Computed values

With GGA-PBE, we obtain for orthorhombic Ga11Ce3 (Immm, orthorhombic) a volume of 20.1 Å³ per atom.
Calculations on monoclinic Fe2AgKTe4 (P2, monoclinic) with r²SCAN+rVV10 yield a density of 4.87 g/cm³, an energy above competing phases of 41 meV/atom and a cohesive energy of 3.31 eV/atom.